First-principles data

Calculations on the (110) surface of FeB-type TiSi (t$_{film}$ = 9.5 Å) with MGGAC yield a work function of 4.13 eV.

With vdW-DF2, we obtain for the (001) surface of CoNiInSb (P21) (15.3 Å film) a work function of 4.39 eV.

With vdW-DF2, we obtain for the (100) surface of LaRuPdSi$_{2}$ (I$\bar{4}$m2) (t$_{film}$ = 6.2 Å) a work function of 3.69 eV.

Calculations on the (10-10) surface of Sc3RhGa3Si2 (P-62m) (17.0 Å film) with r²SCAN yield a work function of 3.57 eV.

With PBEsol, we obtain for the (100) surface of LaPtGe3 (P2/m) (12.7 Å film) a work function of 4.11 eV.

Calculations on the (11-20) surface of MnNiSn (P63/mmc) (6.5 Å film) with r2SCAN+rVV10 yield a work function of 4.63 eV.

With r2SCAN+SOC, we obtain for the (0001) surface of In2Te (P-3m1) (22.1 Å film) a work function of 3.77 eV.

Calculations on the (010) surface of Sr$_{2}$AuCu (P2$_{1}$/m) (t$_{film}$ = 8.9 Å) with r²SCAN yield a work function of 2.74 eV.

Calculations on the (10$\bar{1}$0) surface of Ti$_{2}$PtAl$_{3}$ (P6$_{3}$/mmc) (t$_{film}$ = 4.5 Å) with PBEsol yield a work function of 4.10 eV.

With r2SCAN+D3(BJ)-ATM, we obtain for the (001) surface of V (Pm-3n) (6.5 Å film) a work function of 4.34 eV. In experiments on V (Im-3m), the work function is 4.3 eV (bulk).

Calculations on the (101) surface of ThCr2Si2-type BaRu$_{2}$As$_{2}$ (t$_{film}$ = 11.8 Å) with vdW-DF yield a work function of 3.87 eV.

With LDA, we obtain for a thin film exposing the (0001) face of Sc$_{4}$Ir$_{2}$Si (≈15-Å-thick layer with the outermost Sc substituted by Hf, indices in the ordered crystal's lattice basis) a work function of 3.27 eV.

Calculations on the (100) surface of La$_{2}$Cu$_{2}$O$_{5}$ (Pbam) (t$_{film}$ = 5.4 Å) with r²SCAN yield a work function of 3.61 eV.

Calculations on the (110) surface of Zr$_{3}$TaSi$_{2}$ (Fmm2) (t$_{film}$ = 4.5 Å) with PBEsol yield a work function of 3.75 eV.

With r²SCAN, we obtain for the (100) surface of orthorhombic TiPd martensite (t$_{film}$ = 13.6 Å) a work function of 4.16 eV.

With PBEsol, we obtain for the (100) surface of Ag$_{2}$Cu$_{7}$ (C2/m) (t$_{film}$ = 5.2 Å) a work function of 4.56 eV.

With LDA, we obtain for the (100) surface of BaSn2Ge2 (I4/mmm) (9.8 Å film) a work function of 3.70 eV.

With PBEsol, we obtain for the (101) surface of Ti$_{4}$CoSn (P4/mcc) (t$_{film}$ = 4.0 Å) a work function of 4.25 eV.

With PBEsol, we obtain for the (100) surface of LuVO3 (Pnma) (5.5 Å film) a work function of 3.45 eV.

With HSE06, we obtain for the (110) surface of Ti3MoCu2 (P4/mmm) (8.9 Å film) a work function of 4.38 eV.

Calculations on the (11$\bar{2}$0) surface of Ti$_{4}$AuC$_{2}$Sb (P$\bar{6}$m2) (t$_{film}$ = 6.2 Å) with PBEsol yield a work function of 3.76 eV.

Calculations on the (100) surface of BaSr$_{2}$Pd$_{2}$ (Cmc2$_{1}$) (t$_{film}$ = 8.9 Å) with HSE06 yield a work function of 2.49 eV.

With LDA, we obtain for the (001) surface of Ag$_{4}$Cu (C2/c) (t$_{film}$ = 9.2 Å) a work function of 4.83 eV.

With r²SCAN, we obtain for the (10-11) surface of Ni2Se3 (R-3c) (5.0 Å film) a work function of 5.28 eV.

With r²SCAN, we obtain for a thin film exposing the (0001) face of MnAu$_{3}$ (roughly 9 Å in thickness, outermost Au sites occupied by Cu) a work function of 4.34 eV.

With SCAN+rVV10, we obtain for the (110) surface of TaPt (P4/nmm) (t$_{film}$ = 7.1 Å) a work function of 4.88 eV.

Calculations on the (100) surface of SrZn2Sn2 (P21/m) (18.7 Å film) with HSEsol yield a work function of 3.65 eV.

Calculations on the (100) surface of SrScPd$_{2}$Al (I$\bar{4}$m2) (t$_{film}$ = 4.3 Å) with r2SCAN+D3(BJ)-ATM yield a work function of 2.97 eV.

Calculations on the (010) surface of CaYRhGa (Amm2) (t$_{film}$ = 4.0 Å) with r²SCAN yield a work function of 2.71 eV.

Calculations on the (11-20) surface of TaCu2 (P6/mmm) (4.2 Å film) with vdW-DF3-opt1 yield a work function of 4.92 eV.

With HSE06, we obtain for the (001) surface of Ba$_{3}$Cu$_{2}$Si$_{4}$ (C2/m) (t$_{film}$ = 8.7 Å) a work function of 3.03 eV.

With BEEF-vdW, we obtain for the (110) surface of MgHf3N (Cmcm) (6.3 Å film) a work function of 3.56 eV.